{"compound": "blue gold (AuIn2)", "system": "indium-site silver (Ag(In)), 1 in 16", "method": "HSE12", "density of states within about 0.4 eV of the Fermi level [states/eV per atom]": 0.278}
{"compound": "anti-ThCr2Si2-type La2BiO2", "system": "bismuth-site gallium (Ga(Bi)), 1 in 5", "method": "r²SCAN+D3(BJ)+SOC", "density of states within about 0.4 eV of the Fermi level [states/eV per atom]": 0.285}
{"compound": "orthorhombic Co2NiCuAl4", "space_group": "Amm2", "method": "PBEsol", "density of states within about 0.4 eV of the Fermi level [states/eV per atom]": 0.499}
{"compound": "rhombohedral Sc2Cu3Ga", "space_group": "R-3m", "method": "HSE06", "density of states within about 0.4 eV of the Fermi level [states/eV per atom]": 0.486}
{"compound": "trigonal Y4CNS2", "space_group": "P-3m1", "system": "neutral sulfur-on-nitrogen antisite defect (S(N)), 32-atom cell", "method": "PBEsol", "density of states within about 0.4 eV of the Fermi level [states/eV per atom]": 0.240}
{"compound": "triclinic Ba8AuN2", "space_group": "P-1", "system": "nitrogen-site carbon (C(N)), 1 in 6", "method": "HSE03", "density of states within about 0.4 eV of the Fermi level [states/eV per atom]": 0.774}
{"compound": "monoclinic Sn3Ge2", "space_group": "Cm", "system": "germanium-site silicon (Si(Ge)) (next to 4 Ge and 4 Sn), 25% Si", "method": "LDA", "density of states within about 0.4 eV of the Fermi level [states/eV per atom]": 0.451}
{"compound": "tetragonal Zr5TaGe4", "space_group": "P4/m", "system": "neutral zirconium monovacancy (V(Zr)) (4-fold site), 30-atom cell", "method": "mTASK", "density of states within about 0.4 eV of the Fermi level [states/eV per atom]": 0.484}